DFT results

HSE06 predicts that substitutional Pt on the Si site with added H near the Si₃N₄/Si(001) interface (d_int = 3.9 Å (in Si, from interface #1)) (remark: one site in one model; not checked against measurements) has a H detachment energy to a free atom (electron chemical potential at the Si conduction band bottom, positive if bound) of 2.43 eV.
HSE06 gives a Si vacancy with added H near the interface of nitrided SiO2 on 4H-SiC(11-20) (4H-SiC side, 2.2 Å from interface no. 1) (remark: one site in one model; the defect moves or rebonds away from this site; the passivant doesn't stay bonded at the defect; includes a wider rearrangement of the stack; its depth differs with its charge; not checked against measurements) an E_b(H) at constant q = +2 (vs. free H atom, E_b > 0 means bound) of 2.31 eV.
r2SCAN gives the H-decorated V_O near the interface of Hf₀.₅Zr₀.₅O₂/SiO₂/Si(001) (0.1 Å on the Hf₀.₅Zr₀.₅O₂ side of interface 2, the first interface of SiO₂ with Hf₀.₅Zr₀.₅O₂) (remark: one site in one model; the defect moves or rebonds away from this site; includes a wider rearrangement of the stack; not checked against measurements) an E_b(H) at constant q = +1 (vs. free H atom, E_b > 0 means bound) of 2.44 eV.
r2SCAN gives oxygen-vacancy–hydrogen complex near the interface of an amorphous Al₂O₃ film on amorphous InGaZnO₄ (a-InGaZnO₄ side of interface 2, d = 6.6 Å) (remark: one site in one model; a lower structure may be missing; the passivant doesn't stay bonded at the defect; includes a wider rearrangement of the stack; its depth differs with its charge; not checked against measurements) an E_b(H) at constant q = +2 (vs. free H atom, E_b > 0 means bound) of 1.92 eV.